Computed values

C14H4S12 in P-1 by r2SCAN+D3(BJ) (remark: doubtful) -> directional harmonic mean hole mass ⟨1/mh*⟩⁻¹ 1.513 m₀